DFT results

At the PET-OMat-S (machine-learned potential) level, a two-dimensional structure of MoS₃SeW (in-plane uniaxial ε = -2%, ⊥ shortest lattice translation) shows a lowest q = 0 optical phonon frequency ν_opt (minus sign if imaginary) of 126.2 cm-1.
According to DFT-PBEsol, hexagonal CmCl₃ (P6₃/m) (strained +2.4% in shear between [112̄0] and [11̄00]) has a lowest q = 0 optical phonon frequency ν_opt (minus sign if imaginary) of 65.06 cm-1.
According to PET-OMAD-S (machine-learned potential), orthorhombic Al₆As₅BP₂ (Imm2) has a lowest q = 0 optical phonon frequency ν_opt (minus sign if imaginary) of 55.54 cm-1.
According to DFT-r2SCAN, rhombohedral Li₆O₆U (R3̄m) ([11̄00] axis strained uniaxially by +1%) has a lowest q = 0 optical phonon frequency ν_opt (minus sign if imaginary) of 49.82 cm-1, a relative permittivity ε_r (electronic contribution, averaged over directions) of 3.036 and a mean long-wavelength refractive index of 1.742.
According to DFT-HSE06, tetragonal AlAs₃In₂ (I4/mmm) has a lowest q = 0 optical phonon frequency ν_opt (minus sign if imaginary) of -72.51 cm-1.
According to EAM (force field), Fe7Co (R-3m) has a lowest q = 0 optical phonon frequency ν_opt (minus sign if imaginary) of 139.8 cm-1.
According to DFT-PBEsol, monoclinic C₁₂H₃₀I₄N₂ (C2/m) (under 3 GPa) (remark: doubtful: the cell isn't fully relaxed) has a lowest q = 0 optical phonon frequency ν_opt (minus sign if imaginary) of 32.85 cm-1, a relative permittivity ε_r (electronic contribution, averaged over directions) of 4.131 and a mean long-wavelength refractive index of 2.033.
At the DFT-HSE06 level, cubic Au₂PbSn₃ (Pn3̄m) shows a lowest q = 0 optical phonon frequency ν_opt (minus sign if imaginary) of 28.54 cm-1.
According to MACE-MPA-0 (machine-learned potential), TaFe4Au (F-43m) has a lowest q = 0 optical phonon frequency ν_opt (minus sign if imaginary) of 98.61 cm-1.
According to DFT-PBEsol, tetragonal AlPd₂SrZn (I4̄m2) has a lowest q = 0 optical phonon frequency ν_opt (minus sign if imaginary) of 92.02 cm-1.
According to PET-MAD-S 1.6 (machine-learned potential), hexagonal C₂GeHf₃ (P6₃/mmc) has a lowest q = 0 optical phonon frequency ν_opt (minus sign if imaginary) of 50.05 cm-1.
At the DFT-PBEsol level, tetragonal Fe₅Hf₄Zr (P4/mmm) shows a lowest q = 0 optical phonon frequency ν_opt (minus sign if imaginary) of 44.99 cm-1.
According to MACE-MPA-0 (machine-learned potential), orthorhombic Ba₃O₉RuTiZr (Amm2) has a lowest q = 0 optical phonon frequency ν_opt (minus sign if imaginary) of -255.6 cm-1.
At the rigid-ion Morse (force field) level, tetragonal CaO₃Ti ([110] axis strained uniaxially by -1.5%) shows a lowest q = 0 optical phonon frequency ν_opt (minus sign if imaginary) of -92.40 cm-1.
At the PET-OMat-S (machine-learned potential) level, orthorhombic Al₃As₄PSb₂ (Imm2) shows a lowest q = 0 optical phonon frequency ν_opt (minus sign if imaginary) of -67.04 cm-1.
According to MACE-MPA-0 (machine-learned potential), tetragonal Al₇Co₂Ni₃Pt₂ (P4/mmm) has a lowest q = 0 optical phonon frequency ν_opt (minus sign if imaginary) of 44.74 cm-1.
At the PET-OMat-S (machine-learned potential) level, hexagonal AsC₂Mn₄Sn (P6̄m2) (remark: not the ground state) shows a lowest q = 0 optical phonon frequency ν_opt (minus sign if imaginary) of 71.22 cm-1.
According to MACE-MPA-0 (machine-learned potential), trigonal Cu₅NiRu₄ (P3m1) has a lowest q = 0 optical phonon frequency ν_opt (minus sign if imaginary) of 36.28 cm-1.
According to PET-OMAD-S (machine-learned potential), rhombohedral Cu₂GaPdSc₄ (R3̄m) has a lowest q = 0 optical phonon frequency ν_opt (minus sign if imaginary) of 71.60 cm-1.
At the DFT-PBEsol level, SrIrCo (Imma) shows a lowest q = 0 optical phonon frequency ν_opt (minus sign if imaginary) of 40.73 cm-1.
According to MACE-MPA-0 (machine-learned potential), trigonal BiHInRb (P3m1) has a lowest q = 0 optical phonon frequency ν_opt (minus sign if imaginary) of 54.03 cm-1.
At the SevenNet-l3i5 (machine-learned potential) level, orthorhombic CaLa₂O₄ (Cmcm) shows a lowest q = 0 optical phonon frequency ν_opt (minus sign if imaginary) of -79.45 cm-1.
At the PET-OMat-S (machine-learned potential) level, Sc9In2GaN3 (P-3m1) shows a lowest q = 0 optical phonon frequency ν_opt (minus sign if imaginary) of 111.2 cm-1.
According to DFT-r2SCAN, rhombohedral Ag₂Cl₆InNa (R3) has a lowest q = 0 optical phonon frequency ν_opt (minus sign if imaginary) of 40.04 cm-1.